{"formula": "Na3Cu3As2", "sg": "R-3m", "xc": "PBE", "volumetric mass density [g cm⁻³]": 4.24, "energy relative to competing phases [meV atom⁻¹]": -11}
{"formula": "manganese monogermanide", "sg": "P2₁3", "xc": "r2SCAN", "volumetric mass density [g cm⁻³]": 7.40, "energy relative to competing phases [meV atom⁻¹]": 88, "E_coh per atom [eV atom⁻¹]": 3.62, "total density of states (TDOS) at EF [per eV per atom]": 0.41}
{"formula": "Ba2Fe2O5", "sg": "C2", "xc": "r2SCAN", "volumetric mass density [g cm⁻³]": 5.34, "energy relative to competing phases [meV atom⁻¹]": 4, "E_coh per atom [eV atom⁻¹]": 5.39}
{"formula": "BOF", "sg": "Amm2", "xc": "r2SCAN", "volumetric mass density [g cm⁻³]": 2.29, "E_coh per atom [eV atom⁻¹]": 6.00}
{"formula": "Mg-Ni-Pb compound Mg₁₃Ni₂Pb₂", "sg": "I4/mmm", "case": "no spin", "xc": "r2SCAN", "volumetric mass density [g cm⁻³]": 3.91, "E_coh per atom [eV atom⁻¹]": 2.26, "total density of states (TDOS) at EF [per eV per atom]": 0.29}
{"formula": "vanadous chloride", "sg": "Fd-3m", "xc": "r2SCAN+U+rVV10", "volumetric mass density [g cm⁻³]": 3.11, "energy relative to competing phases [meV atom⁻¹]": -225, "expt.": "VCl2 (hexagonal, P-3m1): density = 3.09 g/cm³"}
{"formula": "K-Rh-Bi compound KRh₃Bi₂", "sg": "P6/mmm", "xc": "r2SCAN", "volumetric mass density [g cm⁻³]": 9.62, "energy relative to competing phases [meV atom⁻¹]": 194, "E_coh per atom [eV atom⁻¹]": 3.68, "total density of states (TDOS) at EF [per eV per atom]": 0.28}
{"formula": "LiNiFeCl6", "sg": "Pnn2", "xc": "r2SCAN+U", "volumetric mass density [g cm⁻³]": 3.08, "energy relative to competing phases [meV atom⁻¹]": 49}
{"formula": "Ta₂VC₂ (tantalum vanadium carbide)", "sg": "R-3m", "xc": "r2SCAN+rVV10", "volumetric mass density [g cm⁻³]": 12.29, "energy relative to competing phases [meV atom⁻¹]": 64, "E_coh per atom [eV atom⁻¹]": 8.05, "total density of states (TDOS) at EF [per eV per atom]": 0.32}
{"formula": "Y-Cu-Al compound YCuAl", "sg": "P-62m", "xc": "r2SCAN", "volumetric mass density [g cm⁻³]": 5.22, "energy relative to competing phases [meV atom⁻¹]": -49, "E_coh per atom [eV atom⁻¹]": 4.35, "total density of states (TDOS) at EF [per eV per atom]": 0.60}
{"formula": "SrGaO(BO₃)", "sg": "P-6", "xc": "r2SCAN", "volumetric mass density [g cm⁻³]": 4.66, "energy relative to competing phases [meV atom⁻¹]": 35, "E_coh per atom [eV atom⁻¹]": 5.83}
{"formula": "SrSnN2", "sg": "I-42d", "xc": "PBE", "volumetric mass density [g cm⁻³]": 5.56, "energy relative to competing phases [meV atom⁻¹]": 59, "E_coh per atom [eV atom⁻¹]": 4.15}
{"formula": "LiY2Pt", "sg": "Fm-3m", "xc": "r2SCAN", "volumetric mass density [g cm⁻³]": 7.25, "energy relative to competing phases [meV atom⁻¹]": 46, "E_coh per atom [eV atom⁻¹]": 4.58, "total density of states (TDOS) at EF [per eV per atom]": 0.79}
{"formula": "Tm-Cd compound TmCd₂", "sg": "P6/mmm", "xc": "r2SCAN", "volumetric mass density [g cm⁻³]": 9.33, "energy relative to competing phases [meV atom⁻¹]": -22, "total density of states (TDOS) at EF [per eV per atom]": 0.61}
{"formula": "LiI·6H₂O", "sg": "R-3", "xc": "r2SCAN+D3", "volumetric mass density [g cm⁻³]": 2.02}
{"formula": "La₂(CN₂)₃", "sg": "C2/m", "xc": "r2SCAN", "volumetric mass density [g cm⁻³]": 4.00, "energy relative to competing phases [meV atom⁻¹]": -335, "E_coh per atom [eV atom⁻¹]": 6.33}
{"formula": "Fe₄Co₂SiAs", "sg": "R-3m", "xc": "r2SCAN", "volumetric mass density [g cm⁻³]": 8.20, "energy relative to competing phases [meV atom⁻¹]": 81, "E_coh per atom [eV atom⁻¹]": 4.63, "total density of states (TDOS) at EF [per eV per atom]": 0.57}
{"formula": "Ca₃PCl₃ perovskite", "xc": "r2SCAN", "volumetric mass density [g cm⁻³]": 2.33, "energy relative to competing phases [meV atom⁻¹]": -43, "E_coh per atom [eV atom⁻¹]": 4.25}
{"formula": "emplectite (BiCuS₂)", "xc": "r2SCAN", "volumetric mass density [g cm⁻³]": 6.35, "energy relative to competing phases [meV atom⁻¹]": -10, "E_coh per atom [eV atom⁻¹]": 3.38, "expt.": "density = 6.429 g/cm³ (emplectite, calculated from X-ray cell)"}
{"formula": "Rb2PdSb2", "sg": "Cmcm", "case": "no spin", "xc": "r2SCAN+rVV10", "volumetric mass density [g cm⁻³]": 4.99, "E_coh per atom [eV atom⁻¹]": 2.91}
{"formula": "Hf2Ni3Si4", "sg": "Cmce", "xc": "r2SCAN", "volumetric mass density [g cm⁻³]": 8.98, "energy relative to competing phases [meV atom⁻¹]": -7, "E_coh per atom [eV atom⁻¹]": 5.80, "total density of states (TDOS) at EF [per eV per atom]": 0.333}
{"formula": "Sr2LuBiO6", "sg": "P21/c", "xc": "r2SCAN", "volumetric mass density [g cm⁻³]": 7.50, "energy relative to competing phases [meV atom⁻¹]": -55, "E_coh per atom [eV atom⁻¹]": 5.40}
{"formula": "dithallium tritelluride", "sg": "C2/c", "xc": "r2SCAN", "volumetric mass density [g cm⁻³]": 7.55, "energy relative to competing phases [meV atom⁻¹]": -6, "E_coh per atom [eV atom⁻¹]": 2.43, "expt.": "Tl2Te3 (monoclinic, Cc): density = 7.988 g/cm³ (X-ray density, X-ray diffraction)"}
{"formula": "Li2ZnCl4", "sg": "Fd-3m", "xc": "PBE", "volumetric mass density [g cm⁻³]": 2.59, "energy relative to competing phases [meV atom⁻¹]": 21, "E_coh per atom [eV atom⁻¹]": 3.00}
{"formula": "ThRhC", "sg": "P42/mmc", "xc": "r2SCAN", "volumetric mass density [g cm⁻³]": 10.60, "energy relative to competing phases [meV atom⁻¹]": 123, "E_coh per atom [eV atom⁻¹]": 6.87, "total density of states (TDOS) at EF [per eV per atom]": 0.37}
{"formula": "Cs2PdSe4", "sg": "C2/m", "xc": "r2SCAN+rVV10", "volumetric mass density [g cm⁻³]": 4.97, "energy relative to competing phases [meV atom⁻¹]": -1, "E_coh per atom [eV atom⁻¹]": 3.26}
{"formula": "carborundum", "sg": "P-3m1", "case": "no spin", "xc": "PBE", "volumetric mass density [g cm⁻³]": 3.08, "E_coh per atom [eV atom⁻¹]": 6.24, "expt.": "SiC (phase not stated): density = 3.2 g/cm³ (fibre), cohesive energy = 283 kcal/mol (heat of vaporization)"}
{"formula": "lithium iron(III) diphosphate", "sg": "C2", "xc": "r2SCAN+U", "volumetric mass density [g cm⁻³]": 3.38, "energy relative to competing phases [meV atom⁻¹]": -29}
{"formula": "Eu₃Ga₂P₄ (europium gallium phosphide)", "sg": "C2/c", "xc": "r2SCAN", "volumetric mass density [g cm⁻³]": 5.64, "energy relative to competing phases [meV atom⁻¹]": 5, "E_coh per atom [eV atom⁻¹]": 3.93, "total density of states (TDOS) at EF [per eV per atom]": 0.06}
{"formula": "NaB₂F₇", "sg": "C2", "xc": "PBE", "volumetric mass density [g cm⁻³]": 1.74, "energy relative to competing phases [meV atom⁻¹]": 3, "E_coh per atom [eV atom⁻¹]": 5.06}
{"formula": "Ca₂CrReO₆ (calcium chromium rhenium oxide)", "sg": "P2₁/c", "xc": "r2SCAN", "volumetric mass density [g cm⁻³]": 6.15, "energy relative to competing phases [meV atom⁻¹]": -22, "E_coh per atom [eV atom⁻¹]": 5.82, "total density of states (TDOS) at EF [per eV per atom]": 0.15}
{"formula": "PbCl2-type calcium dichloride", "xc": "vdW-DF-cx", "volumetric mass density [g cm⁻³]": 2.74, "expt.": "CaCl2 (Pnnm): density = 2.15 g/cm³ (given as specific gravity)"}